When HoMn9In2 in P63/mmc is calculated with PBE, the average volume per atom is 14.8 A^3/atom. We ran PET-OMat-S (machine-learned potential) on ordered In0.5Ga0.5AlSe3 in R3 and found that its average volume per atom is 22.7 A^3/atom. When NbMoV2O8 in Pmmm is calculated with PBE, the average volume per atom is 11.0 A^3/atom. When antifluorite Mg2Ge in Fm-3m is calculated with PBE, the average volume per atom is 22.1 A^3/atom.